DFT results

* wurtz-stannite Ag2ZnSiS4: PBEsol direction-averaged optical dielectric constant 6.811, directionally averaged long-wavelength refractive index 2.610
* Y3Sc2Ga2N7 [R-3m]: optB88-vdW calculated bandgap 0.56 eV
* ordered In0.5Ga0.5S [I4/mcm]: r2SCAN (remark: without LO-TO splitting) highest Γ-point phonon frequency 397 cm^-1
* Hf2TiSSe5 [Cm], 1.5 GPa: optB88-vdW atomic volume 23.3 Å³/atom